First-principles data

At the PBEsol+D3 level, GaPS2Se2 [P1] shows a theoretical band gap of 2.0 eV.

At the GW (G0W0 from r2SCAN) level, tetragonal CsCaCl3 [P4/mbm, #127] shows a theoretical band gap of 8.3 eV.

According to rev-vdW-DF2, tetragonal MgRh2NiC [P4/mmm, #123] has a theoretical band gap of 0.0 eV.

According to r2SCAN+D3(BJ), trigonal Sr2TeI2 [P-3m1, #164] has a theoretical band gap of 3.1 eV.

At the HSE06 level, Sc5GaN6 [Cm] shows a theoretical band gap of 3.8 eV.

At the DD-r2SCANH level, cubic perovskite KTaO3 (-2% uniaxial strain along [111]) shows a theoretical band gap of 4.1 eV. Measurements on unstrained KTaO3 (cubic perovskite, Pm-3m) find a band gap of 3.65 eV (77 K, second of two analyses of same data, Faraday effect).

At the HSEsol level, trigonal Al2BP2As [P3m1, #156] (-0.5% biaxial strain in the (10-10) plane) shows a theoretical band gap of 1.6 eV.

According to evGW@r2SCAN, InGa5Sb6 [R3] has a theoretical band gap of 0.6 eV.

According to r2SCAN+rVV10, orthorhombic SrN6 [Fddd, #70] (at 7.5 GPa) has a theoretical band gap of 4.0 eV.

According to r²SCAN, CsAu [P-6m2] has a theoretical band gap of 2.4 eV. In the lab, CsAu (CsCl type, Pm-3m) shows an optical gap of 2.6 eV (298 K).

At the SG4 level, orthorhombic CsCaI3 [Cmcm, #63] (on the lattice of CsPbI3) shows a theoretical band gap of 3.5 eV.

According to HSE06, orthorhombic Ta2Mn2IrRh3 [Fmmm, #69] (remark: doubtful: it relaxed to a cell whose proportions differ from the given one's by over 8%) has a theoretical band gap of 0.0 eV.

At the r2SCAN+SOC level, YAgZn2 [Fm-3m] shows a theoretical band gap of 0.0 eV.

At the HSE06 level, orthorhombic ZrSi2C3 [Imm2, #44] shows a theoretical band gap of 1.1 eV.

At the r²SCAN level, AgCuZnSiSe4 [I-4] (-0.5% biaxial strain in the (100) plane) shows a theoretical band gap of 0.7 eV.

According to HISS, cubic MnFe5 [F-43m, #216] (at 5 GPa) has a theoretical band gap of 0.0 eV.